First-principles data

scalar-relativistic r²SCAN gives a single gas-phase pair of neutral Au and Hg atoms (spin treatment: unrestricted, state: lowest found) a number of unpaired electrons (nα − nβ) at r = 2 Å of 1, a number of unpaired electrons (nα − nβ) at r = 2.2 Å of 1, a number of unpaired electrons (nα − nβ) at r = 2.4 Å of 1 and a number of unpaired electrons (nα − nβ) at r = 2.6 Å of 1.
r2SCAN gives an excess Bi atom in non-crystalline SiO2 (charge state +3, ground-state site in each structural model, averaged over models) (remark: a learned potential made the glass) a net Bader charge of Bi of 2.12 e and a total magnetization of 0 Bohr magnetons.
optB88-vdW//r²SCAN+rVV10 gives butanethiol adsorbed on Ru(0001), with a full layer of H in fcc hollows (1.01 nm² cell) (remark: not checked against measurements) a ΔE_ads for the molecularly adsorbed state (negative = stable) of -0.69 eV.
HSE06 on r²SCAN geometries gives a Ga atom (bonded to 4 O; to 5 O without the defect; 2.20 Å from the defect) at an O vacancy holding one H (charge +1; as H on metal; the missing O was bonded to 1 In, 2 Ga and 1 Zn; nearest metals Ga at 1.9 Å, Ga at 2.2 Å, In at 2.3 Å, Zn at 2.5 Å and Ga at 3.0 Å) in amorphous InGaZnO4 with a low mass density of 4.75 g cm⁻³ (remark: such values missed their lab check; a learned potential made the glass) a ⁷¹Ga C_Q of -28.1 MHz.
harmonic transition-state theory on RPBE//rev-vdW-DF2 predicts that AlHCl* → AlCl* + H* on Al/Ir-terminated IrAl(110) (remark: a bond is so stretched that an adsorbate may be little more than its pieces) has a log₁₀ of the forward rate constant kf (s⁻¹) at 200 °C of 12.1, a log₁₀ of the forward rate constant kf (s⁻¹) at 300 °C of 12.3 and a log₁₀ of the forward rate constant kf (s⁻¹) at 400 °C of 12.5.
r²SCAN+rVV10 predicts that O-covered Al(111) at a coverage of 29.0 O atoms/nm², starting from the clean surface (0.83 nm² slab cell) (remark: a rebuilt layer, which a real surface needn't reach; from a provisional projection) has an average per-bond O–Al ICOHP of introduced oxygen (coordinated by 4 Al, at least one exceeding its height by more than 0.6 Å) of -4.52 eV and an avg. O-Al ICOBI bond order (added O bonded to 4 Al, ≥1 of them over 0.6 Å above it) of 0.40.
ωB97X-D3(BJ) gives gaseous WO(C2H5)Cl3 a permanent electric dipole moment (μ) of 2.15 D.
rev-vdW-DF2//r²SCAN+rVV10 predicts that an inhibitor layer of ethanol (bound by EtOH → C2H5O* + ½ H2) on pristine Co(0001) (in-plane cell area 1.47 nm²) (remark: r2SCAN+rVV10 missed its lab check on layers' densities and losses) has a stepwise reaction energy per added molecule for a coverage increase from 4.1 to 4.8 molecules/nm² of -0.52 eV, a stepwise reaction energy per added molecule for a coverage increase from 4.8 to 5.4 molecules/nm² of -0.49 eV and a stepwise reaction energy per added molecule for a coverage increase from 5.4 to 6.1 molecules/nm² of 0.29 eV.